First-principles data

* VIr2 (I41/amd), (116) surface: DFT (r2SCAN) work function Φ 5.2 eV
* MoGe2 (Pnma), (100) surface: RPBE work function Φ 4.6 eV
* Ca2Pt2Ge (C2/c), (110) surface: DFT (LDA) work function Φ 2.7 eV
* Nb₂Ni₇ intermetallic (C2/m, #12), (261̄)-oriented surface, nonmagnetic calculation: DFT (r2SCAN) work function Φ 4.3 eV
* Sc₇Ru₂Te₂ (scandium ruthenium telluride) (Imm2, #44), (010)-oriented surface: DFT (r2SCAN) work function Φ 3.9 eV
* Fe₈Al intermetallic (R3̄, #148), (101̄0)-oriented surface: DFT (r2SCAN) work function Φ 4.8 eV
* LiThCu₄ intermetallic (F4̄3m, #216), (100)-oriented surface: DFT (r2SCAN) work function Φ 3.5 eV
* Cr₂Rh₃ intermetallic (I4/mmm, #139), (107)-oriented surface: DFT (r2SCAN) work function Φ 4.4 eV
* CuHfSiAs (P4/nmm, #129), (102)-oriented surface: r²SCAN+rVV10 work function Φ 4.3 eV
* TmRuZn intermetallic (Pnma, #62), (210)-oriented surface: DFT (r2SCAN) work function Φ 4.0 eV
* CaSmGa (P63/mmc), (0001) surface: DFT (r2SCAN) work function Φ 2.5 eV
* ScNiZn (Pnma), (112) surface, no spin: DFT (r2SCAN) work function Φ 3.9 eV
* Nb₃V intermetallic (Cmcm, #63), (221)-oriented surface: DFT (r2SCAN) work function Φ 4.5 eV
* Sc3Si (P42/n), (100) surface: DFT (r2SCAN) work function Φ 3.4 eV
* tetragonal BaNi2As2 (I4/mmm), (001) surface, no spin: DFT (r2SCAN) work function Φ 1.2 eV
* Ni₅Ga₃ intermetallic (Cmmm, #65), (130)-oriented surface, nonmagnetic calculation: DFT (r2SCAN) work function Φ 4.4 eV
* Bi₃InTe₄ (bismuth indium telluride) (R3̄m, #166), (0001)-oriented surface: r²SCAN+rVV10 work function Φ 4.8 eV
* Eu₂VO₄ (europium vanadium oxide) (I4/mmm, #139), (100)-oriented surface: DFT (r2SCAN) work function Φ 2.3 eV
* Ta₄NiB (tantalum nickel boride) (P4/mcc, #124), (111)-oriented surface, nonmagnetic calculation: DFT (r2SCAN) work function Φ 3.8 eV
* ordered ThMg₁.₅Cd₀.₅ (P6₃/mmc, #194), (112̄2)-oriented surface: r²SCAN+rVV10 work function Φ 3.5 eV
* TiW₇ intermetallic (P4/mmm, #123), (112)-oriented surface: DFT (r2SCAN) work function Φ 4.8 eV
* Y₃Au₄Al₇ intermetallic (C2/m, #12), (201̄)-oriented surface: DFT (r2SCAN) work function Φ 4.2 eV
* Mg₃Pt₅ intermetallic (Cmmm, #65), (110)-oriented surface: DFT (r2SCAN) work function Φ 4.1 eV
* Na₃Au₂Bi₃ intermetallic (Cmcm, #63), (041)-oriented surface: DFT (r2SCAN) work function Φ 3.2 eV